DFT results

1. Y6PtSb2 in P-62m: r²SCAN+rVV10 total m_s (with SOC) 4.42 μB per formula unit